When Ni(EtCp)2 adsorbed on Al-terminated NiAl(100) is calculated with r²SCAN+rVV10//rev-vdW-DF2 (remark: the same calculation in rev-vdW-DF2 missed its lab check on binding energies), the harmonic free energy of adsorption at 10 Pa and 200 °C is -0.58 eV, the harmonic free energy of adsorption at 10 Pa and 300 °C is -0.25 eV and the harmonic free energy of adsorption at 10 Pa and 400 °C is 0.08 eV.

We ran rev-vdW-DF2 on Al(acac)I2 adsorbed on Al/Cu-terminated θ-CuAl2(101) (acac: acetylacetonate) (remark: this method missed its lab check on binding energies; some starts fell apart, so it may be short-lived) and found that its harmonic free energy of adsorption at 10 Pa and 200 °C is 0.40 eV, its harmonic free energy of adsorption at 10 Pa and 300 °C is 0.73 eV and its harmonic free energy of adsorption at 10 Pa and 400 °C is 1.05 eV.